First-principles data

HSE06-D3(BJ)//r2SCAN+rVV10 gives the reaction O-H* + Ru(EtCp)(dmpd) → O-Ru(EtCp)* + Hdmpd (Ru(EtCp)(dmpd) = (2,4-dimethylpentadienyl)(ethylcyclopentadienyl)ruthenium) at a full inhibitor layer of acetic acid (bound by AcOH + OH* → C2H3O2* + H2O; 0.7 per nm²) on SiOCH, modeled as methylated amorphous SiO2 with 2.8 Si-CH3 and 1.4 OH per nm² (1.45 nm² cell) (remark: not checked against measurements; one patch of a glass that a learned potential made; the slab may have a lower form; the top may be a constrained point on the way into the layer) a TS energy relative to separated reactants of 0.95 eV, an Ea from the adsorbed state of 1.73 eV and a change in transition-state energy due to the inhibitor (inhibited − uninhibited, most favorable site on each) of 0.62 eV.
optB88-vdW//r2SCAN+rVV10 predicts that the reaction RuCpEt(CO)2 → C9H9O2Ru* + H* (by C-H scission; RuCpEt(CO)2 = dicarbonyl(cyclopentadienyl)(ethyl)ruthenium) at a full inhibitor layer of butanethiol (bound by BuSH → C4H9S* + ½ H2; 5.7 per nm²), less one molecule per cell, on Ru (0001), bare (1.57 nm² cell) (remark: not checked against measurements; an unconfirmed saddle) has a TS energy relative to separated reactants of 0.84 eV, an Ea from the adsorbed state of 1.65 eV and a change in transition-state energy due to the inhibitor (inhibited − uninhibited, most favorable site on each) of 3.06 eV.